Calculated properties

Formula  Symmetry  Method  Remark  ΔEf [eV per atom]
GaBPAs  Pmm2  DFT (r2SCAN)  -  -0.2
Co7SnAl4  P-3m1  DFT (r2SCAN)  doubtful  -0.2
high-temperature tetragonal NbPO5  -  hybrid DFT (HSE06)  -  -2.7
monoclinic Sr2As2O2S3  C2/m  DFT (LDA)  doubtful: it includes the strain energy of another functional's geometry  -1.7